Calculated properties

[PBE] tetragonal Mg2AgCuAs2 (P-4m2, No. 115), P on the As site, on 1 of 8 sublattice sites: density of states within about 0.4 eV of the Fermi level = 0.098 states/eV per atom
[LDA] LiGa (Fd-3m), neutral Ga vacancy, 32-atom cell, Li-rich (remark: doubtful: it includes the strain energy of another functional's geometry): defect formation energy = 0.0 eV
[AM05] orthorhombic ordered CdSe0.5S0.5(100) surface (Pmn2_1, No. 31), thickness t = 8.6 Å: calculated smallest direct gap = 1.745 eV
[SevenNet-l3i5 (machine-learned potential)] tetragonal RuNiSi2(110) surface (P4/mmm, No. 123), thickness t = 4.1 Å: surface energy = 1.1 J/m2